Hf₃TiBi₂As₂ [P3̄m1] (P3̄m1 configuration, 0% heteroatomic pairs) was studied in r2SCAN+SOC (remark: doubtful: it includes the strain energy of another functional's geometry), where its total energy with respect to the P3m1-ordered phase equals 3.217 meV atom⁻¹.